{"formula": "gas-phase reaction HN(CH3)2 + Si(CH3)(OSiH3)3 → CH4 + Si(OSiH3)3(N(CH3)2)", "case": "second reactant: a molecular model of a methyl; surface modeled: a low-k organosilicate", "xc": "ωB97M-V//ωB97X-D3(BJ)", "remark": "not checked against measurements", "enthalpy of reaction at 298 K [kJ mol⁻¹]": -66.4, "reaction Gibbs free energy (T = 100 °C, p = 1 bar) [kJ mol⁻¹]": -59.4, "reaction Gibbs free energy (T = 200 °C, p = 1 bar) [kJ mol⁻¹]": -56.7, "reaction Gibbs free energy (T = 300 °C, p = 1 bar) [kJ mol⁻¹]": -53.9, "reaction Gibbs free energy (T = 400 °C, p = 1 bar) [kJ mol⁻¹]": -50.9}